Computed values

crystal  space group  case  functional  result
ZrAl2O5  Cmcm  -  rigid-ion Morse (force field)  bulk modulus K 200 GPa
Al7AsSb6  I-4m2  -  DFT (r2SCAN)  heat of formation -0.29 eV/atom
WMo2S6  -  sheet, +1.5% biaxial strain in its plane  GW (G0W0@r²SCAN)  calculated electronic band gap 2.32 eV
Ca2GeS3  C2/c  -  hybrid DFT (HSE06)  calculated lowest direct band-gap energy E_dir 2.942 eV; median photon energy hν for optical transitions 5.579 eV
europium hydride chloride (EuHCl)  P4/nmm  +1% [110] uniaxial strain  PET-OMat-S (machine-learned potential)  energy difference ΔE with respect to the unstrained lattice 0.380 meV/atom; uniaxial stress (tension positive) 0.636 GPa
CuTa  P4/mmm  -  AM05  average DOS within approximately ±0.2 eV of the Fermi level 0.852 states/eV per atom
BeZrIrAl  F-43m  -  rSCAN  heat of formation -0.68 eV/atom
ordered Mg0.25Cd0.5Hg0.25S  P3m1  -  hybrid DFT (HSE06)  bulk modulus K 59 GPa
Sc3Cu2Hg  P4/mmm  -  BEEF-vdW  volume per atom 19.1 Å³ per atom
AuPt3  Pm-3m  -  DFT (r2SCAN)  lowest q = 0 optical phonon frequency ν_opt (minus sign if imaginary) 110.1 cm^-1
Pb3Mg2S4Se  Imm2  -  PET-OMAD-S (machine-learned potential)  heat of formation -0.69 eV/atom
layered lithium niobite  -  -1.5% [1-100] uniaxial strain  hybrid DFT (HSE06)  calculated electronic band gap 2.36 eV